Computed values

We ran r2SCAN+U on silver bichromate in P-1, no. 2 and found that its calculated energy gap is 1.35 eV.

We ran HSEsol on Na2CdSnS4 (sodium cadmium tin sulfide) in I-4, no. 82 and found that its calculated energy gap is 3.00 eV.